DFT results

Crystal	Case	Method	Remark	Core-level Ti 2p3/2 binding-energy shift (relative to the substrate's own line) [eV]
clean C54-TiSi2(001) slab	surface Ti atom (bonded to 8 Si, and to Cl and W of the adsorbate; level with the adsorbate-free surface's top heavy atom; one of 2 alike) beside reacted WCl6 (split into Cl3W (on Si and Ti) and 3 × Cl (on Ti)), coverage 0.64 per nm²	PBEsol ΔSCF on r²SCAN+rVV10 geometries	its lab check passed, but had no case like this; the thin slab distorts; the surface is metastable, as it has a lower form; other products may be lower	0.59